RaIn₂Te₄ (space group I422, no. 97) by HSE -> calculated band gap 1.6 eV
VMnFeIr (space group F-43m, no. 216) by r²SCAN -> volume 13 Å³ per atom
Li₃BaSr₂BiSb₂ (space group Amm2, no. 38) by r2SCAN+rVV10 -> electrons per atom (filled shells, Ba 5p) 6.0, band centre from the valence band top (filled shells, Ba 5p) -13.35 eV, electrons per atom (filled shells, Bi 6s) 1.8, band centre from the valence band top (filled shells, Bi 6s) -9.92 eV, electrons per atom (filled shells, Bi 6p) 4.8, band centre from the valence band top (filled shells, Bi 6p) -1.38 eV
WRhIr₄ (space group Cmmm, no. 65) by r²SCAN -> absorption of a small sphere in water (400 to 700 nm) 7.2 μm²/μm³, absorption of a small sphere in water (700 to 1350 nm) 2.6 μm²/μm³
Rb2PbGeBr6 (space group P21/c) by r2SCAN+rVV10 -> band centre from the valence band top (filled shells, Ge 4s) -6.76 eV, electrons per atom (filled shells, Ge 4p) 1.6, electrons per atom (filled shells, Br 4p) 5.5, band centre from the valence band top (filled shells, Br 4p) -2.61 eV
RbNaUBr6 (space group P-31c) by r2SCAN+U -> other spins edge below the valence band top 0.87 eV, other spins edge above the conduction band bottom 1.00 eV
Ti₂Mn₄Zn₃C₃ (space group C2/c, no. 15) by r²SCAN -> field gradient Vzz (Ti) 1.90 ×10²¹ V/m², field gradient's asymmetry (Ti) 0.19, quadrupole coupling size (Ti) 11.4 MHz, highest NQR line (Ti) 2.43 MHz
Ba2FeRuO6 (space group Fm-3m), 99Ru Mössbauer spectrum by r²SCAN -> isomer shift against Ru metal (Ru) -0.02 mm/s, quadrupole coupling (Ru) -0.02 mm/s, field gradient Vzz (Ru) -0.21 ×10²¹ V/m², field gradient's asymmetry (Ru) 0.00
BaAg₃Ga₂ (space group Cmcm, no. 63) by r²SCAN -> mean Bader basin volume (Ba) 28.6 Å³, mean Bader basin volume (Ag) 22.9 Å³, mean Bader basin volume (Ga) 18.1 Å³
Mn₂CoSn (space group Imm2, no. 44) by r²SCAN -> log moment slope with log volume 0.61, hydrostatic bulk modulus 101 GPa
Ca6Ag2Ga (space group Fmmm) by r²SCAN -> volume 31 Å³ per atom
Ti₅Si₂Bi (space group I4/mcm, no. 140) by r²SCAN -> electrons per atom (filled shells, Bi 6p) 3.7, band centre from the Fermi level (filled shells, Bi 6p) -3.51 eV
Rb₂HoTmSe₄ (space group P2/m, no. 10) by HSE (remark: 4f levels left out) -> calculated least direct gap 2.73 eV
Y₅Cr₂C₇ (space group Cmmm, no. 65) by r²SCAN -> mean Bader basin volume (Y) 14.4 Å³, mean Bader basin volume (Cr) 12.3 Å³, mean Bader basin volume (C) 14.5 Å³
TiCoGe (space group P-62m, no. 189) by r2SCAN + spin-orbit coupling -> orbital moments (spins along c, Co) 0.043 μB, orbital moments (spins along a, Co) 0.050 μB
GaS₂ (space group P-1, no. 2) by r2SCAN+rVV10 -> bulk modulus 26 GPa